{"formula": "orthorhombic Fr₂CsRbPt₂H₄", "sg": "Amm2", "xc": "DFT (PBEsol)", "average volume per atom [Å³ per atom]": 24.9}
{"formula": "MgCd2WO6", "sg": "R3", "case": "at 2.5 GPa", "xc": "OFR2", "remark": "doubtful", "average volume per atom [Å³ per atom]": 11.4}
{"formula": "tetragonal SrCaO₂", "sg": "I4₁/amd", "xc": "DFT (r2SCAN)", "average volume per atom [Å³ per atom]": 15.6}
{"formula": "tetragonal MgHg₄Se₄Te", "sg": "I4̄m2", "case": "biaxially strained by +2.4% in the (001) plane", "xc": "HISS+SOC", "average volume per atom [Å³ per atom]": 29.4}
{"formula": "orthorhombic Hf₂ZrAu₃Ag₃Zn₃", "sg": "Imm2", "xc": "PET-OMat-S (machine-learned potential)", "average volume per atom [Å³ per atom]": 17.8}
{"formula": "BaRh3Sn2", "sg": "P6/mmm", "xc": "SOGGA", "average volume per atom [Å³ per atom]": 20.3}
{"formula": "tetragonal Cs₂IF", "sg": "P4/mmm", "xc": "DFT-LDA", "average volume per atom [Å³ per atom]": 42.6}
{"formula": "orthorhombic LaGaOTe₂", "sg": "Pca2₁", "xc": "DFT (r2SCAN)", "average volume per atom [Å³ per atom]": 25.6}